zirconium tin selenide ZrSnSe4 [P2/m, No. 10], two-dimensional structure, 1 layer by PET-OMat-S (machine-learned potential) (remark: doubtful: it includes the strain energy of another functional's geometry) => formation energy from the elements -0.8 eV per atom
zinc-blende AlP [F-43m, No. 216], V_P^×, 54-atom cell by DFT (PBEsol) => largest single-site spin moment (m_max) 0.043 μB
CaPbB4C4 (100) [I422, No. 97], 8.1 Å film by HSE06@PBE => calculated energy gap 0.8 eV
ordered Ge0.5Si0.5O2 (001) [P2_1/c, No. 14], 4.7 Å film by HSE06@PBE => electron affinity (EA) 5.5 eV
Cs2PbGeI6 [P4/m] by DFT (PBEsol) => orientationally averaged effective hole mass (harmonic average) 0.155 m_e
Ni3In2Sb2 [Cm] by r2SCAN meta-GGA => DOS within ~0.2 eV of E_F 0.442 states/eV per atom
yttrium scandium nitride YSc5N6 [C2/m, No. 12], V_Sc^× (site 1 of 3), 24-atom cell, from the pure elements by DFT (PBEsol) (remark: doubtful: it includes the strain energy of another functional's geometry) => ΔE_f 9.7 eV
sudburyite (PdSb) [P63/mmc], (11-20) surface, 6.1 Å film by SevenNet-0 (machine-learned potential) => E_surf 0.6 J/m2
TiVSi4 [P2/c], (001) surface, 8.1 Å film by DFT (PBEsol) => DOS within ~0.2 eV of E_F 0.649 states/eV per atom
In3P2As (100) [I-4m2, No. 119], 6.4 Å film by HSE06 hybrid DFT => electron affinity (EA) 4.3 eV
PbSnSeTe (11-20) [R3m, No. 160], 8.9 Å film by DFT-LDA (remark: doubtful: it includes the strain energy of another functional's geometry) => E_surf 0.5 J/m2
ordered PdTe0.5Se1.5 [Pc, No. 7] by rev-vdW-DF2 => a 6.352 Å, b-axis length 6.305 Å, unit-cell parameter c 6.366 Å